At the DFT-LDA level, rhombohedral Mg4Pt2PdAg (space group R-3m) shows a density of states within about 0.2 eV of the Fermi energy of 0.323 states/eV per atom.